## Cd2Co3O8 [P-1]
r²SCAN+U shifted to the HSE06 gap results
refractive index at long wavelengths: 2.66
electronic permittivity: 7.09
refractive index at 589 nm: 3.02
birefringence at long wavelengths: 0.292
birefringence at 589 nm: 0.443
onset of direct absorption at 1 per μm: 2.44 eV

## Sr2CuCl6 [P21/c]
r²SCAN+rVV10 shifted to the HSE06 gap results
refractive index at long wavelengths: 1.79
electronic permittivity: 3.21
refractive index at 589 nm: 1.84
birefringence at long wavelengths: 0.077
birefringence at 589 nm: 0.107
Abbe number: 18

## Ag3US4 [P2/c]
r²SCAN shifted to the HSE06 gap results
refractive index at long wavelengths: 3.38
electronic permittivity: 11.4
refractive index at 589 nm: 3.12
birefringence at long wavelengths: 0.334
birefringence at 589 nm: 0.251
onset of direct absorption at 1 per μm: 0.97 eV

## Sr8AuSb5 [I-4]
r²SCAN+rVV10 shifted to the HSE06 gap results
refractive index at long wavelengths: 3.18
electronic permittivity: 10.1
refractive index at 589 nm: 3.66
birefringence at long wavelengths: 0.124
birefringence at 589 nm: 0.071
onset of direct absorption at 1 per μm: 1.40 eV

## MgCr2O2(PO4)2 [P1]
r²SCAN+U shifted to the HSE06 gap results
refractive index at long wavelengths: 2.82
electronic permittivity: 7.93
refractive index at 589 nm: 1.77
birefringence at long wavelengths: 2.171
birefringence at 589 nm: 0.555
onset of direct absorption at 1 per μm: 1.37 eV

## infinite-layer SrFeO2 [P4/mmm]
r²SCAN+U shifted to the HSE06 gap results
refractive index at long wavelengths: 2.17
electronic permittivity: 4.72
refractive index at 589 nm: 2.41
birefringence at long wavelengths: 0.199
birefringence at 589 nm: 0.587
onset of direct absorption at 1 per μm: 2.17 eV

## C6H18N2O6P2 [P21/c]
r²SCAN+rVV10 shifted to the HSE06 gap results
refractive index at long wavelengths: 1.59
electronic permittivity: 2.52
refractive index at 589 nm: 1.60
birefringence at long wavelengths: 0.019
birefringence at 589 nm: 0.019
Abbe number: 75

## RbTlGeOSeS [C2/m]
r²SCAN+rVV10 shifted to the HSE06 gap results
refractive index at long wavelengths: 2.24
electronic permittivity: 5.01
refractive index at 589 nm: 2.38
birefringence at long wavelengths: 0.149
birefringence at 589 nm: 0.207
Abbe number: 11